Calculated properties

HfTi2S5Se (P3m1)
functional: DFT-PBE
remark: doubtful
density of states within about 0.2 eV of the Fermi level: 0.115 states/eV per atom

TiO2-II (Pbcn)
functional: GW (G0W0@PBE)
calculated smallest direct gap: 4.213 eV
expt.: TiO2 (anatase, I41/amd): smallest direct gap 3.5 eV

W2CGe (P63/mmc)
functional: DFT-PBEsol
formation energy: 0.1 eV/atom

CuWSe4 (P2/m)
functional: rev-vdW-DF2
mean distance from the Cu site to its 6 nearest neighbours: 2.579 Å

YSc6InN8 (C2/m), 9 GPa
functional: DFT-PBE
volume: 12 Å³/atom

PtNi3GeSi3 (Pm)
functional: SCAN
remark: doubtful: it includes the strain energy of another functional's geometry
formation energy: -0.5 eV/atom

NbMo2VS8 (P-6m2)
functional: PBE+D3(BJ)
formation energy: -1.0 eV/atom

B2 W0.5Mo0.5 (Pm-3m), (001)-plane biaxial strain: +1.5%
functional: DFT-PBE
density of states within about 0.2 eV of the Fermi level: 0.537 states/eV per atom
energy relative to the unstrained cell: 10.89 meV/atom
mean in-plane stress, positive in tension: 7.843 GPa